Calculated properties

formation of neutral [Pd(C2H3O2)(OH)(H2O)2] and H⁺ from the [Pd(C2H3O2)(H2O)3]⁺ cation in water, ligand, in any protonation state: acetate | r2SCAN-D4/SMD//B3LYP-D4 with no outer waters and a literature proton hydration energy (remark: the same calculation in ωB97M-V/SMD missed its lab check; the method's mean absolute error on like measurements is 4.0 log units) | pKa (25 °C) 2.1
aqueous acid–base equilibrium [Hg(C3H3O4)(OH)(H2O)2] ⇌ [Hg(C3H2O4)(OH)(H2O)]⁻ + H⁺ + H2O, ligand, in any protonation state: malonate | PBE0-D3(BJ)/SMD//B3LYP-D4 with no outer waters and a literature proton hydration energy (remark: the same calculation in ωB97M-V/SMD missed its lab check; the method's mean absolute error on like measurements is 4.1 log units) | pKa (25 °C) 3.7
the aqueous equilibrium [GaF3(H2O)3] ⇌ [GaF3(OH)(H2O)2]⁻ + H⁺ | ωB97M-V/SMD//B3LYP-D4 with 12 explicit outer waters (remark: this method missed its lab check; the method's mean absolute error on like measurements is 1.6 log units) | pKa (25 °C) 7.2 | ΔrG° at 25 °C 41.1 kJ/mol
the aqueous equilibrium [Pd(HSO4)(H2O)3]⁺ ⇌ [Pd(SO4)(H2O)3] + H⁺, ligand, in any protonation state: sulfate | r2SCAN-D4/SMD//B3LYP-D4 with 12 explicit outer waters (remark: the same calculation in ωB97M-V/SMD missed its lab check; the method's mean absolute error on like measurements is 2.6 log units; a species often fell apart among outer waters) | pKa (25 °C) -6.7
the aqueous equilibrium [Co(C2H5O7P2)(H2O)3] ⇌ [Co(C2H4O7P2)(H2O)3]⁻ + H⁺, ligand, in any protonation state: 1-hydroxyethane-1,1-diphosphonate | r2SCAN-D4/SMD//B3LYP-D4 with no outer waters and a literature proton hydration energy (remark: the same calculation in ωB97M-V/SMD missed its lab check; the method's mean absolute error on like measurements is 4.0 log units; a ligand is largely a radical, so the oxidation state is only formal) | pKa (25 °C) 2.3
the aqueous equilibrium [Pt(NH2OH)(H2O)3]²⁺ ⇌ [Pt(NH2OH)(OH)(H2O)2]⁺ + H⁺, ligand, in any protonation state: hydroxylamine | ωB97M-V/C-PCM//B3LYP-D4 with no outer waters and a literature proton hydration energy (remark: the same calculation in ωB97M-V/SMD missed its lab check) | pKa (25 °C) -8.8
addition of H2O to aqueous [B(C4H4O6)(OH)] with loss of H⁺ to form [B(C4H4O6)(OH)2]⁻, ligand, in any protonation state: L-tartrate | ωB97M-V/SMD//B3LYP-D4 with 12 explicit outer waters (remark: this method missed its lab check; the method's mean absolute error on like measurements is 1.6 log units) | pKa (25 °C) -2.0 | ΔrG° at 25 °C -11.4 kJ/mol
the aqueous equilibrium [Au(C2H5NO2)(OH)(H2O)2]²⁺ ⇌ [Au(C2H4NO2)(OH)(H2O)]⁺ + H2O + H⁺, ligand, in any protonation state: glycinate | r2SCAN-D4/SMD//B3LYP-D4 with 12 explicit outer waters (remark: the same calculation in ωB97M-V/SMD missed its lab check; the method's mean absolute error on like measurements is 2.6 log units; a structure keeps a stray imaginary mode) | pKa (25 °C) -5.7
aqueous acid–base equilibrium [Cd(C2O4)(H2O)4] ⇌ [Cd(C2O4)(OH)(H2O)2]⁻ + H⁺ + H2O, ligand, in any protonation state: oxalate | r2SCAN-D4/SMD//B3LYP-D4 with no outer waters and a literature proton hydration energy (remark: the same calculation in ωB97M-V/SMD missed its lab check; the method's mean absolute error on like measurements is 4.0 log units) | pKa (25 °C) 10.8
acid ionization [TaF2(OH)3(H2O)](aq) ⇌ H⁺(aq) + [TaOF2(OH)2(H2O)]⁻(aq) | r2SCAN-D4/SMD//B3LYP-D4 with no outer waters and a literature proton hydration energy (remark: the same calculation in ωB97M-V/SMD missed its lab check; the method's mean absolute error on like measurements is 4.0 log units) | pKa (25 °C) 3.6
the aqueous equilibrium [Cr(C4H5O6)(H2O)4]²⁺ ⇌ [Cr(C4H4O6)(H2O)4]⁺ + H⁺, ligand, in any protonation state: L-tartrate | ωB97M-V/SMD//B3LYP-D4 with no outer waters and a literature proton hydration energy (remark: this method missed its lab check; the method's mean absolute error on like measurements is 4.1 log units) | pKa (25 °C) -8.9 | ΔrG° at 25 °C -50.6 kJ/mol
addition of H2O to aqueous [B(H3SiO4)(OH)2] with loss of H⁺ to form [B(H3SiO4)(OH)3]⁻, ligand, in any protonation state: silicate | ωB97M-V/SMD//B3LYP-D4 with 12 explicit outer waters (remark: this method missed its lab check; the method's mean absolute error on like measurements is 1.6 log units) | pKa (25 °C) 6.6 | ΔrG° at 25 °C 37.6 kJ/mol